Ag2BaSe3SnTe (P1, #1); r2SCAN+rVV10; B/G 2.37; speed of sound (longitudinal) 2.90 km/s; S-wave velocity V_S 1.50 km/s; mean sound velocity v_m 1.68 km/s; θ_D 163 K; minimum lattice thermal conductivity 0.35 W/m-K